First-principles data

* Pt (Fm-3m), (110) surface, 6.9 Å film: r2SCAN meta-GGA E$_{vac}$ − E$_{F}$ 5.00 eV; vs experiment: work function = 5.5 eV (single crystal, (110) face)
* trigonal Cd$_{2}$S$_{2}$SeZn (11$\bar{2}$0) (P3m1), 8.3 Å thick film: DFT (PBE) E$_{surf}$ 0.32 J/m^2
* rhombohedral AlGaSb$_{2}$ (11$\bar{2}$0) (R3m), 8.8 Å thick film: HSE06@PBE VBM depth below vacuum 4.96 eV
* trigonal SSnTe (P3m1), freestanding sheet, 1-layer: PBEsol+D3 (remark: doubtful: it includes the strain energy of another functional's geometry) formation energy from the elements -0.13 eV per atom
* rhombohedral In$_{2}$SeTe (R3m), freestanding sheet, number of layers: 2: PBE+D4 (remark: doubtful) E$_{vac}$ − E$_{CBM}$ 4.25 eV
* monoclinic Mn$_{2}$Nb$_{2}$O$_{7}$ (C2/m): MACE-MPA-0 (machine-learned potential) (remark: not the ground state) Hill shear modulus 25.94 GPa, Hill-averaged Young's modulus 70.66 GPa, maximum zone-centre vibrational frequency of the computational cell 760.7 1/cm, Poisson's ratio (Hill) 0.362, isotropic aggregate V$_{P}$ 5.373 km/s, shear sound speed (polycrystalline) 2.501 km/s
* tetragonal Pb$_{4}$PtRh (I422): PET-OMat-S (machine-learned potential) elastic stiffness coefficient c$_{44}$ 12.40 GPa, Poisson's ratio (Hill) 0.387, isotropic aggregate V$_{P}$ 2.756 km/s, shear sound speed (polycrystalline) 1.182 km/s, Debye temperature from elastic constants 138.3 K
* orthorhombic O$_{4}$TiV (010) (Cmmm), 9.9 Å thick film: DFT (PBEsol) net spin moment 0.17 Bohr magnetons per atom
* monoclinic Co$_{2}$Ir (C2/c): DFT (PBE) mean density of states in a window of roughly ±0.2 eV centred on E$_{F}$ 1.296 states/eV per atom, spin polarisation in the vicinity of the Fermi level -1.03 %, maximum spin magnetic moment on a single atom 1.603 μ_B
* AgAl$_{3}$, (100)-oriented slab, thickness ≈ 10 Å, indexed as {111} in the underlying cubic cell, In substituted for the outermost Al: DFT (PBE) E$_{vac}$ − E$_{F}$ 3.87 eV
* ZnSiN2 (P3m1), neutral Si interstitial, 36-atom cell: DFT-LDA displacement d$_{max}$ of the most displaced host atom 1.735 Å
* MoS$_{2}$Se$_{2}$W, freestanding sheet, biaxial strain ε$_{∥}$ = +2.25%: DFT-LDA E$_{vac}$ − E$_{CBM}$ 4.49 eV
* monoclinic Al$_{4}$GeO$_{8}$ (001) (C2/m), 7.6 Å thick film: DFT (PBEsol) E$_{vac}$ − E$_{CBM}$ 4.87 eV
* In2NAs (Pmn21), (100) surface, 7.8 Å film: DFT (PBE) VBM depth below vacuum 5.12 eV
* hexagonal Fe$_{6}$Ge$_{5}$SiZr (P$\bar{6}$m2): DFT-LDA (remark: doubtful: it includes the strain energy of another functional's geometry) formation energy from the elements -0.43 eV per atom
* cubic Ca$_{3}$Sr (111) (Pm$\bar{3}$m), 9.7 Å thick film: SevenNet-0 (machine-learned potential) E$_{surf}$ 0.20 J/m^2